DFT results

r2SCAN gives the (010) facet of WRuO4 (space group Cmmm) (10.3 Å thick film) a work function of 5.09 eV.
HSE06 gives the (001) facet of K2CdGeSe4 (space group I-42m) (13.6 Å thick film) a specific surface energy of 0.67 J/m^2.
r2SCAN predicts that a neutral As-on-P antisite in In4PAsSb2 (space group P-4m2) (32-atom supercell, referenced to the pure elements) has a formation energy of -0.16 eV.
HSE06 gives the (100) facet of RbKCdO2 (space group I4mm) (8.0 Å thick film) a computed Eg^dir of 2.507 eV.
r2SCAN predicts that ZrTi3Ta2Ge4 (space group Amm2) has an E_form of -0.67 eV per atom.
r²SCAN+SOC gives the (11-20) surface of TaMoN2 (space group P-6m2) (5.7 Å film) a work function of 3.74 eV.
vdW-DF predicts that a Ga substitutional on Al in ZrIn2Al (space group I4/mmm) (on 1 of 9 sublattice sites) has a mean density of states in a window of roughly ±0.4 eV centred on EF of 0.357 states/eV per atom.
PBEsol+DMFT gives the (11-20) facet of Pt3Ni4 (space group R-3m) (4.0 Å thick film) a computed bandgap of 0.00 eV.
HSE06 predicts that Fe substituting for Mn in MnSe (space group I-4m2) (1 in 16) (remark: doubtful: it includes the strain energy of another functional's geometry) has a ΔE_sub of 0.81 eV.
rMS-RPBEl gives neutral H in an interstitial position in MnAuO3 (space group P2_1/m) (30-atom supercell, referenced to the pure elements) (remark: not the ground state; doubtful: it includes the strain energy of another functional's geometry) a formation energy of -0.02 eV.
PBEsol gives a Li substitutional on Fe in L12-ordered Fe3Pt (on 1 of 24 sublattice sites) a mean density of states in a window of roughly ±0.4 eV centred on EF of 1.204 states/eV per atom, a spin polarization around the Fermi energy of -26.81 %, a net spin magnetisation per cell of 61.93 μ_B and a largest single-site spin moment (m_max) of 2.683 μ_B.
LDA predicts that a neutral vacancy on the In sublattice (site 1 of 2) in Au2In2BiSb (space group P-4m2) (24-atom supercell) has a mean density of states in a window of roughly ±0.4 eV centred on EF of 0.404 states/eV per atom.
LDA predicts that CoSeBr (space group Pmmn) (remark: doubtful: it includes the strain energy of another functional's geometry) has an E_form of -0.46 eV per atom.
PET-MAD-S 1.6 (machine-learned potential) predicts that Ti5Al (space group Cmmm) has a G_VRH of 48.16 GPa, a Hill Young's modulus EH of 124.5 GPa, an isotropic Poisson ratio (VRH) of 0.292, a polycrystalline longitudinal sound velocity of 6.136 km s⁻¹, a polycrystalline transverse sound velocity of 3.325 km s⁻¹ and a θD from elastic constants of 430.3 K.
r2SCAN predicts that the (010) facet of Lu2Te3 (lutetium(III) telluride) (space group Fddd) (11.9 Å thick film) has a specific surface energy of 0.40 J/m^2.
HSE06 predicts that a Sb substitutional on As (4-fold site) in YCuAs2 (space group C2/m) (on 1 of 16 sublattice sites) (remark: doubtful: the cell isn't fully relaxed) has a mean density of states in a window of roughly ±0.4 eV centred on EF of 0.122 states/eV per atom.